Simulation summary

[HISS] zincblende SiC, substitutional W on the Si site (W_Si), spin magnetic moments of 0 and 1 μB in charge states +2 and +1, respectively (remark: this method missed its lab check): (+2/+1) double donor level above the valence band = 1.24 eV, (+2/+1) double donor level below the conduction band = 1.51 eV
[rev-vdW-DF2//r²SCAN+rVV10] (101)-oriented SiO2 in the alpha-cristobalite phase with 4.9 surface Cl atoms per nm², etch step (*O)3SiCl + HF(g) + HF(g) → (*O)2SiClF + *OH + HF(g) (HF breaking the Si-O back bond, with a second HF as the proton's relay), 1.63 nm² slab model (remark: r2SCAN+rVV10 missed its lab check on barriers; a better way to the gas may need less): overall barrier height (greatest energy of any state above any preceding one, desorption steps included) = 1.18 eV
[r²SCAN ΔSCF] amorphous Ga-Zn-O with Ga:Zn = 1:1, Ga atom (neighbours O at 1.80, 1.91, 1.98, 2.03 and 2.09 Å; nearest metal Ga at 2.99 Å; 2.48 Å from the defect) at interstitial H (charge +1; as a hydroxyl; nearest metals Zn at 2.5 Å, Ga at 2.5 Å, Zn at 2.5 Å, Zn at 2.6 Å and Ga at 2.8 Å) (remark: not checked against measurements; a learned potential made the glass; includes a lasting rearrangement of the glass; without the cell's charged background, about 0.2 eV higher per unit of positive charge): ΔBE(Ga 2p) relative to the Ga mean in the defect-free film = 0.36 eV
[r²SCAN ΔSCF on r²SCAN+rVV10 geometries] clean wz-ZnO(10-10) surface, surface Zn atom (bonded to 3 O, and to N of the adsorbate; 0.1 Å above the adsorbate-free surface's top heavy atom; one of 2 alike) beside the adsorbed product of the step N2H4 → NHNH2* + H* (N2H4 dissociates at a bond to H), coverage = 0.75/nm2 (remark: its calibration, in a metal, may not carry over; the product may have lower forms): E_B(Zn 2p3/2) (adsorbate-free surface E_vac = 0, calibrated to one experimental line) = 1026.13 eV
[PBEsol on HSE06 geometries] tetragonal SrTiO3 (I4/mcm, tetragonal), substitutional Tc on the Ti site (Tc_Ti), charge -1, spin 1, about C2h symmetry, nucleus: O with 1 Ti at 1.87 Å, 1 Tc at 2.01 Å and 2 Sr at 2.70 to 2.71 Å, 2.01 Å from the atom with the most spin, mean of 2 alike (remark: some of the distortion may be the host's own): isotropic hyperfine interaction with the oxygen-17 nucleus = 1.05 MHz, A_dip(¹⁷O) (A∥ = A_iso + 2A_dip) = 1.79 MHz, ¹⁷O quadrupole coupling constant = -1.85 MHz, net unpaired spin inside the atomic Voronoi polyhedron = 0.052 electrons
[PBEsol on r²SCAN geometries] initially clean asymmetric-dimer Si(100)-p(2×2) with Cl added to a coverage of 13.5 × 10¹⁴ atoms/cm², recoil ejection of SiCl3 from the surface, SiCl3 group with 1 Si–Si back-bond and its Si at 1.88 Å below the outermost atom, launched as a whole along the outward normal, 1.18 nm² surface cell, T = 0 K (remark: the same calculation in r2SCAN missed its lab check on differences between elements' cohesive energies): unrelaxed binding energy of SiCl3 (cost of removal as a neutral unit, all atoms fixed) = 2.75 eV
[RPBE on r²SCAN+rVV10 geometries] shorted MFM stack of RuAl(110)/o-Hf0.5Zr0.5O2(001) (Pca21)/RuAl(110), thickness 8 cation planes, ordered alloy, CsCl-structured RuAl at the film's in-plane lattice, abrupt single-domain model, polarization from the cubic fluorite reference, 1/2 H per outermost cation added at the top interface, P pointing down, away from the top interface (remark: not checked against measurements): out-of-plane electric field in the film (negative when opposite to the polarization) = 1.2 MV/cm
[r²SCAN on r²SCAN+rVV10 geometries] bare θ-TaN(0001), ending in Ta, surface Ta atom (bonded to H and 3 N; level with the adsorbate-free surface's top heavy atom; one of 2 alike) beside reacted EtSH (split into C2H5 (on Ta), S (on Ta) and H (on Ta)), coverage 1.12 per nm² (remark: the surface is metastable, as it has a lower form; other products may be lower): Bader atomic charge q(Ta) in the electronic ground state = 0.99 e, q_Bader(Ta) with the core hole (hole charge included) = 0.28 e, CLS_max − CLS_min for Ta 4f7/2 over like atoms (initial state) = 0.16 eV
[ωB97X-D3(BJ)] gas-phase oxidative addition Ir(EtCp)(CO) + SiH2Cl2 → Ir(SiH2Cl)(EtCp)Cl(CO): entropy of activation along the spin-triplet route from free reactants at 298 K (1 bar standard state) = -191.2 J/(mol K), zero-point component of ΔH‡ for the S = 1 pathway vs. separated reactants = 1.0 kJ mol⁻¹
[harmonic transition-state theory on RPBE//rev-vdW-DF2] decomposition of SiH2I2* to SiH2I* + I* over Ni/Si-terminated NiSi(111) in the presence of coadsorbed PF3 (2.6 nm⁻²), lateral cell area: 1.16 nm² (remark: it may split as it lands; the layer rearranges into a higher form than its reference, and a lower one may exist; the reactant is unbound in this method, so this means little): log10 k_fwd (s⁻¹) at 200 °C = 3.2, log10 k_fwd (s⁻¹) at 300 °C = 4.9, log10 k_fwd (s⁻¹) at 400 °C = 6.1
[optB88-vdW//rev-vdW-DF2] reaction Pt(PF3)2* → Pt(PF3)* + PF3* on Si-terminated PtSi(011) (axes b < a < c) precovered with 10.1 Si per nm², lateral cell area: 1.58 nm² (remark: the same calculation in rev-vdW-DF2 missed its lab check on clean surfaces' barriers): transition-state energy relative to the adsorbed reactant = 0.42 eV, reverse E_a relative to isolated adsorbed products = 0.25 eV
[PBEsol on HSE06 geometries] zinc-blende SiGe (F-43m), Ga on Si's site next to Ga on Si's site, an ordered alloy, charge -1, spin 1/2, about C2v symmetry, nucleus: Si with 4 Ge at 2.40 Å, 6.05 Å from the atom with the most spin, mean of 2 alike (remark: the cell is far too small for this state): net unpaired spin inside the atomic Voronoi polyhedron = 0.019 electrons
[r²SCAN+rVV10 on rev-vdW-DF2 geometries] unpassivated (0001) face of hexagonal La2O3, ordered monolayer of the carboxylic acid C9H18O2 (R-COOH → RCOO* + H*, R = octyl, H* on a surface anion), molecules packed at 2.99 per nm², 2 to a cell (remark: not checked against measurements; includes a rearrangement of the surface): energy change per molecule on reaction of the gas with the uncoated surface (negative if energy is released) = -2.61 eV
[LAK on r²SCAN geometries] In2O3 with an amorphous structure, O atom (bonded to 4 In; 2.62 Å from the defect) at interstitial H (charge +1; as a hydroxyl; nearest metals In at 2.6 Å, In at 2.6 Å, In at 2.6 Å, In at 2.7 Å and In at 2.8 Å) (remark: such values missed their lab check; a learned potential made the glass): ¹⁷O quadrupolar coupling constant C_Q = -2.88 MHz
[r²SCAN ΔSCF on r²SCAN+rVV10 geometries] bare Ni(111), surface Ni atom (bonded to 9 Ni, and to Mo of the adsorbate; level with the adsorbate-free surface's top heavy atom) beside the adsorbed product of the step MoO2Cl2 → MoO2Cl* + Cl*, coverage 1.20 per nm² (remark: its lab check passed, but had no case like this; the product may have lower forms; about the mean of a spin-split line): Ni 2p3/2 relative binding energy (substrate line set to zero) = 0.48 eV, initial-state part of BE(Ni 2p3/2) − BE(substrate Ni 2p3/2) = 0.05 eV, relaxation contribution to the Ni 2p3/2 chemical shift with respect to the substrate peak = 0.43 eV
[TASK] nitrogen vacancy near the interface of (1-100)-oriented GaN with SiO2, 1.7 Å deep in GaN, measured from interface 1, 4-fold coordinated by Ga (remark: one site in one model; one charge is only metastable; includes a wider rearrangement of the stack; the same calculation in HSE06 missed its lab check): thermodynamic charge transition level ε(-1/-2) referenced to the GaN valence band maximum = 3.73 eV
[r²SCAN+rVV10] Sn5/Ag(111), most stable structure that is 3D or stands on the surface: shortest Sn-Sn bond length in the cluster = 3.00 Å, closest contact with a surface Ag atom = 2.79 Å, q_B(cluster) = 0.58 e, net Hirshfeld spin moment of the cluster = 0.0 Bohr magnetons, adhesion energy of the cluster to the support, without cluster relaxation energy (positive = attractive) = 6.40 eV
[rev-vdW-DF2//r²SCAN+rVV10] ZrO2(-111) (monoclinic, fluorinated surface, 18.0 F/nm²), reaction Zr* + 4 F* + 3 CH4(g) → Zr vacancy + ZrF(CH3)3(g) + 3 HF(g) at a top Zr atom (originally bonded to 6 F; already out on the surface, 6.4 Å from its lattice site), 1.33 nm² cell of a rebuilt version of the surface (remark: r2SCAN+rVV10 missed its lab check on which materials etch; the last uptake includes an O atom's return to its site; the surface has many rebuilt forms, and lower ones may exist; the surface is metastable, as it has a lower form): overall reaction energy, normalized per atom removed = 9.30 eV
[HSE06] W-substitutional Cd in freestanding ML 2H-WS2: lowest-energy charge state for a mid-gap Fermi level = 0.00 e, q_max (stable charge states) = 1 e, lowest stable charge state = -1 e
[LAK on r²SCAN geometries] amorphous 1:4:1 indium-gallium-zinc oxide, Zn atom (bonded to 4 O; 2.87 Å from the defect) at interstitial H (charge +1; as a hydroxyl; nearest metals Ga at 2.4 Å, Ga at 2.4 Å, Ga at 2.8 Å, Zn at 2.9 Å and Ga at 3.0 Å) (remark: such values missed their lab check; a learned potential made the glass): C_Q(⁶⁷Zn) = 25.6 MHz
[r²SCAN] amorphous 1:2:1 indium-gallium-zinc oxide, O atom (bonded to 1 In, 1 Ga and 2 Zn; 2.87 Å from the defect) at an O vacancy (charge +2; the missing O was bonded to 2 In and 1 Ga; nearest metals Ga at 2.4 Å, In at 2.4 Å, In at 2.4 Å, Zn at 3.0 Å and In at 3.6 Å) (remark: such values missed their lab check; a learned potential made the glass): ¹⁷O quadrupolar coupling constant C_Q = 3.79 MHz, quadrupolar asymmetry = 0.80
[transition-state theory on HSE06-D3(BJ) on r²SCAN+rVV10 geometries] one B atom on free-standing monolayer 1H-MoS2 with two S vacancies, one in each face and as close as they can be (remark: not checked against measurements; bonds of the sheet break open; only between two bound sites, not for getting free; leaving the opening costs more; rough, by a factor of ten or more; no tunnelling): log₁₀(k/s⁻¹) for through-sheet barrier crossing from the landing site at 25 °C = 2.2, log₁₀(k/s⁻¹) for through-sheet barrier crossing from the landing site at 400 °C = 8.2
[r²SCAN] Hf0.5Zr0.5O2 + 12.5 at.% Gd (cation basis), orthorhombic Pbca, antipolar, with 3.12% of O sites empty to balance the dopant charge, 0% biaxial strain relative to the polar phase's (001) plane, lowest-energy orientation for this phase, one Hf14Zr14Gd4O62 SQS cell (remark: not checked against measurements): minimum pseudocubic lattice parameter = 5.098 Å, b_pc (a_pc ≤ b_pc ≤ c_pc) = 5.143 Å, longest pseudocubic lattice parameter = 5.285 Å
[harmonic transition-state theory on RPBE//rev-vdW-DF2] dissociation of adsorbed AlI3 into adsorbed AlI2 and I on Al/Ir-terminated IrAl(110) with 9.8 preadsorbed F atoms per nm², lateral cell area: 1.02 nm² (remark: the surface itself rearranges; the layer rearranges into a higher form than its reference, and a lower one may exist; an adsorbate has partly split; it may split as it lands; a ligand has nearly left the adsorbed molecule; the layer has a lower arrangement that the search missed; the barrier may be too high, as the path starts above the reactants' lowest state; the saddle has no imaginary mode on a rigid slab; the search may have missed a lower arrangement of the layer; may include a further rebuilding of the surface; may be too fast, as any rise to the separated fragments isn't counted): log10 k_fwd (s⁻¹) at 200 °C = 9.2, log10 k_fwd (s⁻¹) at 300 °C = 9.7, log10 k_fwd (s⁻¹) at 400 °C = 10.0